Simulation summary

r2SCAN run on triclinic Na2H4Te2O7 (P-1, triclinic), (001) surface plane, outermost layer NaO, subsurface O, from the bulk band edges finished: ionization potential = 5.96 eV
r2SCAN run on tetragonal Sr2Cu2CoO2S2 (I4/mmm, tetragonal), (103) surface plane, outermost layer Sr, subsurface Cu, from the bulk band edges finished: ionization potential = 3.01 eV
r²SCAN+rVV10 run on orthorhombic C2H6N4O4PRb (Fdd2, orthorhombic), (110) surface plane, outermost layer H, subsurface O (out of O2H2), N, C (out of CH), H, H (out of CH), H, ON, OH2 (out of O2H2), 2 N and O, from the bulk band edges finished: ionization potential = 6.87 eV
r2SCAN run on orthorhombic LiSr2NH2 (Pnma, orthorhombic), (101) surface plane, outermost layer SrH, subsurface H, from the bulk band edges finished: ionization potential = 2.76 eV
r²SCAN+rVV10 run on monoclinic BaGa4Se7 (Pc, monoclinic), (010) surface plane, outermost layer half a plane of Se, subsurface BaGaSe, from the bulk band edges finished: ionization potential = 5.56 eV
r2SCAN run on trigonal Na2PtC2 (P-3m1, trigonal), (11-20) surface plane, outermost layer Na2PtC2, subsurface Na2PtC2, from the bulk band edges finished: ionization potential = 3.99 eV
HSE06 run on stillwellite-type BaBPO5, (11-20) surface plane, outermost layer 2 O, subsurface BaP, 2 O and 2 B, from the bulk band edges finished: ionization potential = 7.86 eV
r2SCAN run on TiSi2O6 (C2/c), (100) surface, ending in half a plane of O over Si, half a plane of O and O, from the bulk band edges finished: ionization potential = 8.49 eV
r2SCAN run on pseudocubic Si3P4 (P-43m, cubic), (100) surface plane, outermost layer 2 P, subsurface 2 Si, from the bulk band edges finished: ionization potential = 5.76 eV
r2SCAN run on cubic TiAuIn (F-43m, cubic), (110) surface plane, outermost layer TiAuIn, subsurface TiAuIn, from the bulk band edges finished: ionization potential = 4.63 eV
r2SCAN run on tetragonal SrCu2(BO3)2 (I-42m, tetragonal), (001) surface plane, outermost layer half a plane of Sr, subsurface CuO, from the bulk band edges finished: ionization potential = 3.20 eV
r²SCAN+U+rVV10 run on triclinic CoAuF6 (P-1, triclinic), (010) surface plane, outermost layer F, subsurface F and F, from the bulk band edges finished: ionization potential = 9.22 eV
r2SCAN run on orthorhombic ordered Sr1.5Ca0.5Ge (Ibam, orthorhombic), (121) surface plane, outermost layer Sr, subsurface Sr and SrCa, from the bulk band edges finished: ionization potential = 2.39 eV
HSE06 run on cubic Mn2In2O7 (Fd-3m, cubic), (110) surface plane, outermost layer half a plane of MnIn, subsurface 2 O, from the bulk band edges finished: ionization potential = 6.83 eV
r²SCAN+rVV10 run on CuSe2O5 (C2/c), (110) surface, ending in O over Se and 2 O, from the bulk band edges finished: ionization potential = 5.77 eV
r2SCAN run on farringtonite Mg3(PO4)2 (P21/c), (010) surface, ending in half a plane of Mg over O, from the bulk band edges finished: ionization potential = 6.81 eV
r²SCAN+rVV10 run on cubic ordered Ga0.875Al0.125Sb (F-43m, cubic), (110) surface plane, outermost layer Ga3AlSb4, subsurface Ga4Sb4, from the bulk band edges finished: ionization potential = 4.71 eV
r²SCAN+U run on monoclinic Sr2V3O8 (C2/m, monoclinic), (100) surface plane, outermost layer Sr, subsurface 4 O, from the bulk band edges (remark: The ionisation energy lies outside the usual range, so it may be wrong) finished: ionization potential = 1.68 eV
r²SCAN+rVV10 run on monoclinic MgZn2Te3 (Cc, monoclinic), (010) surface plane, outermost layer MgZnTe2, subsurface ZnTe, from the bulk band edges finished: ionization potential = 5.57 eV
r²SCAN+rVV10 run on tetragonal AgMg2GaSe4 (I-42m, tetragonal), (001) surface plane, outermost layer half a plane of Mg, subsurface 2 Se, from the bulk band edges finished: ionization potential = 7.01 eV
HSE06 run on triclinic AgMnPO4 (P-1, triclinic), (010) surface plane, outermost layer Ag, subsurface O (out of AgO), Ag (out of AgO) and PO, from the bulk band edges finished: ionization potential = 6.22 eV
r2SCAN run on orthorhombic Cd2ZnS3 (Imm2, orthorhombic), (100) surface plane, outermost layer Cd2ZnS3, subsurface Cd2ZnS3, from the bulk band edges finished: ionization potential = 6.24 eV
HSE06 run on Na3MgHP2O8 (P-1), (010) surface, ending in half a plane of NaMg over 2 O, from the bulk band edges finished: ionization potential = 6.88 eV
r2SCAN run on CuPt-ordered In0.5Ga0.5P, (11-20) surface plane, outermost layer InGaP2, subsurface InGaP2, from the bulk band edges finished: ionization potential = 5.27 eV
r2SCAN run on Ag2PdSnF8 (P-1), (110) surface, ending in F over F and F, from the bulk band edges finished: ionization potential = 6.80 eV
HSE06 run on monoclinic Ba2MgO3 (C2/c, monoclinic), (010) surface plane, outermost layer 2 Ba, subsurface 2 O, from the bulk band edges finished: ionization potential = 3.74 eV
r²SCAN+rVV10 run on MgHg2S3 (Imm2), (110) surface, ending in half a plane of Mg over S, from the bulk band edges finished: ionization potential = 6.31 eV
HSE06 run on rhombohedral ordered Mg0.5Cd0.5Te (R3m, rhombohedral), (01-18) surface plane, outermost layer MgCdTe2, subsurface MgCdTe2, from the bulk band edges finished: ionization potential = 5.99 eV
HSE06 run on tetragonal Al2MoO6 (P42/mnm, tetragonal), (101) surface plane, outermost layer O, subsurface Al, O, O and Mo, from the bulk band edges finished: ionization potential = 7.60 eV
HSE06 run on double perovskite Ba2NiMoO6, (100) surface plane, outermost layer O, subsurface 2 Ba, from the bulk band edges finished: ionization potential = 4.81 eV
r²SCAN+rVV10 run on monoclinic Ba2Bi2O2S3 (C2/m, monoclinic), (20-1) surface plane, outermost layer S, subsurface Bi, from the bulk band edges finished: ionization potential = 5.03 eV
HSE06 run on triclinic SnP2O3Cl8 (P-1, triclinic), (100) surface plane, outermost layer Cl, subsurface Cl and Cl, from the bulk band edges finished: ionization potential = 7.91 eV